Calculated properties

According to r²SCAN, a Sb_Sn center in tetragonal indium tin sulfide In2SnS (I-42d, no. 122) (substitution level 1/8) has a lattice constant a of 6.249 Å, a lattice constant c of 12.81 Å, a mean distance from the doped site to its 4 nearest neighbours of 2.849 Å and a change in volume per atom of 0.594 %.
According to r²SCAN+SOC, Nb3Cu (Pm-3n) has a theoretical band gap of 0.0 eV.
According to PBEsol+DMFT, tetragonal Hf-Ta-Fe compound Hf5TaFe4 (P4/mmm, no. 123) has a largest lasting moment of a d shell in the paramagnet of 0.208 μB, a largest instantaneous moment of a d shell of 1.658 μB and a mass enhancement of the quasiparticles of 1.245.
According to r²SCAN+D3(BJ)-ATM+SOC, tetragonal ordered Ba0.5Sr0.25Ca0.25(110) surface (P4mm, no. 99) (slab thickness = 16.9 Å) (remark: doubtful: it includes the strain energy of another functional's geometry) has a surface energy of 0.4 J/m².
According to r²SCAN, a neutral Pt_Ni center (next to 4 Fe, 4 Ni and 4 Pt) in tetragonal Fe-Pt-Ni compound Fe3Pt2Ni7 (P4/mmm, no. 123) (48-atom supercell, elemental reference states) has a formation energy of 0.0 eV.
According to r²SCAN, a neutral V_Br center in tetragonal ordered Rb0.5K0.5Br0.5I0.5 (P4/mmm, no. 123) (32 atoms per supercell) has a net spin moment of the cell of 1 μB and a largest spin moment on one atom of 0.009 μB.
At the PBEsol level, Ti4Ni2P3 (Amm2) shows a volume of 13 Å³ per atom.
According to HSE06, monoclinic strontium oxide SrO2(010) surface (C2/c, no. 15) (slab thickness = 5.7 Å) has a mean distance to the nearest neighbour of 1.790 Å, a distance between the film's outermost nuclei of 4.252 Å and a shortest distance between two atoms of 1.455 Å.